| Crystal | Space group | Functional | Remark | Calculated band gap Eg [eV] |
|---|---|---|---|---|
| AlInTe₂ | #140 | r²SCAN+rVV10 | without spin-orbit coupling | 0.05 |
| Ga₄GeSb₂Te | #121 | HSE | - | 0.90 |
| AgTe5 | P-1 | HSE | - | 0.00 |
| Sn₂TeI₂ | #166 | HSE06+D3 | - | 1.13 |
| AuBaO₂ | #12 | r²SCAN | - | 1.58 |
| SnGa₂Te | #122 | HSE | - | 0.58 |
| Ca₅SrO₆ | #12 | evGW0 | - | 6.65 |
| CdCa₃O₄ | #44 | HSE | - | 3.39 |